We ran HSE06+BSE on N in #20 (at 1 GPa) and found that its median photon energy hν for optical transitions is 12.28 eV.